Computed values

MgAl8O12(NO3)2 (space group #147); the Bethe-Salpeter equation for an X-ray absorption spectrum (on r²SCAN's bands); BSE absorption cross-section at the first N K-edge peak 7.09 Mb
α-NF3 (space group Pnma); the Bethe-Salpeter equation for an X-ray absorption spectrum (on r²SCAN's bands); BSE absorption cross-section at the first N K-edge peak 24.3 Mb
CaAl3(NO2)F12 (space group #166); the Bethe-Salpeter equation for an X-ray absorption spectrum (on r²SCAN's bands); BSE absorption cross-section at the first N K-edge peak 15.47 Mb